First-principles data

According to r2SCAN+U, the (131) Li4Ti2V3O10 surface [No. 2] has an adsorption energy of H on an anion of -0.01 eV.
At the r2SCAN+U level, the (010) FeVMoO7 surface [No. 2] (on: anion) shows an adsorption energy of H on an anion of -0.56 eV.
At the r2SCAN+U level, the (010) MgZnNiMnTi4O12 surface [No. 1] shows an adsorption energy of H on an anion of 0.31 eV.
According to r2SCAN, the (010) huebnerite MnWO4 surface has an adsorption energy of H on an anion of 0.68 eV.
According to r2SCAN+U, the (11-1) Ti2WO6 surface [No. 162] has an adsorption energy of H on an anion of -0.15 eV.
According to r2SCAN+U, the (111) Ni2Te3O8 surface [No. 15] has an adsorption energy of H on an anion of 0.48 eV.
According to r2SCAN+U, the (010) FeTiO3 surface [No. 9] has an adsorption energy of H on an anion of -0.27 eV.
According to r2SCAN+U, the (010) Ba2Ti5O9 surface [No. 25] has an adsorption energy of H on an anion of 0.27 eV.
At the r2SCAN+U level, the (100) LiNiVO4 surface [No. 91] (on: anion) shows an adsorption energy of H on an anion of -0.36 eV.
According to r2SCAN, the (11-1) surface of MgTeO4 [P2/c] (on: anion) has an adsorption energy of H on an anion of -1.25 eV.
According to r2SCAN, the (0001) BiTa7O19 surface [No. 188] has an adsorption energy of H on an anion of -0.13 eV.
At the r2SCAN+U level, the (110) FeAlTiO5 surface [No. 36] shows an adsorption energy of H on an anion of -0.94 eV.
According to r2SCAN+U, the (010) LiVSiO4 surface [No. 62] (on: anion) has an adsorption energy of H on an anion of 0.05 eV.
According to r2SCAN+U, the (10-1) CrVMoO7 surface [No. 2] (on: anion) has an adsorption energy of H on an anion of -0.48 eV.
At the r2SCAN level, the (110) Sc2MoO6 surface [No. 136] shows an adsorption energy of H on an anion of -0.49 eV.
According to r2SCAN+U with 4 eV on Co, the (10-1) CoO2 surface [No. 12] (on: anion, u: Co 4) has an adsorption energy of H on an anion of -2.70 eV.
At the r2SCAN+U level, the (111) TiV2O4 surface [No. 2] (on: anion) shows an adsorption energy of H on an anion of 0.66 eV.
According to r2SCAN+U, the (100) Ba3V4O13 surface [No. 15] has an adsorption energy of H on an anion of -0.25 eV.
At the r2SCAN+U level, the (120) orthorhombic perovskite CaVO3 surface shows an adsorption energy of H on an anion of -0.76 eV.
At the r2SCAN+U level, the (010) NaFeW2O8 surface [No. 13] shows an adsorption energy of H on an anion of -0.63 eV.
According to r2SCAN+U, the (112) surface of MnSO4 [Cmcm] has an adsorption energy of H on an anion of 1.38 eV.
At the r2SCAN+U level, the (111) surface of double perovskite Ba2MnWO6 [Fm-3m] shows an adsorption energy of H on an anion of -0.16 eV.
According to r2SCAN+U, the (101) BaMn2V2O8 surface [No. 142] has an adsorption energy of H on an anion of -0.08 eV.
According to r2SCAN+U, the (100) TaMoO5 surface [No. 15] has an adsorption energy of H on an anion of -0.49 eV.